We ran r²SCAN+rVV10 on a surface Ge atom (bonded to 3 Ge, and to Si of the adsorbate; 0.1 Å above the adsorbate-free surface's top heavy atom) beside the adsorbed product of the step Ge-H* + SiH(NMe2)3 → Ge-SiH(NMe2)2* + HNMe2 on hydrogen-passivated Ge(100)-2×1 surface with a single H on every dimer atom (adsorbed at an areal density of 0.78/nm²) (remark: the product may have lower forms) and found that its shortest Ge-Ge bond distance is 2.45 Å, its longest Ge–Ge bond length is 2.51 Å and its Ge(surface)-Si(adsorbate) bond distance is 2.39 Å.